DFT results

Q: What does PBEsol give for Mn at the Σ11 (113)[1-10] symmetric tilt grain boundary in bcc Mo (substituting for Mo, 3.04 solute atoms per nm²) (remark: the functionals differ on the solute's moment)?
A: The magnetic moment of the Mn solute is 0.00 μB.

Task: estimate the LDA result for Mn in fcc Cu (at the Σ5 (001) twist GB) (occupying Cu lattice sites, 1.56 solutes per nm²).
Answer: magnetic moment of the Mn solute 3.66 μB